{"formula": "Al2AsSb", "sg": "P-4m2", "xc": "PBEsol", "speed of sound (shear waves, polycrystal) [km s⁻¹]": 2.891, "Debye temperature from elastic constants [K]": 323.8}
{"formula": "HfO4Sn", "sg": "Cmmm", "xc": "PBEsol", "speed of sound (shear waves, polycrystal) [km s⁻¹]": 3.440, "Debye temperature from elastic constants [K]": 495.4}
{"formula": "Pb3SrTe4", "sg": "Pm-3m", "xc": "PBEsol", "speed of sound (shear waves, polycrystal) [km s⁻¹]": 1.759, "Debye temperature from elastic constants [K]": 179.6}
{"formula": "LiN2NaO6", "sg": "R-3", "xc": "PBE", "speed of sound (shear waves, polycrystal) [km s⁻¹]": 2.757, "Debye temperature from elastic constants [K]": 404.3}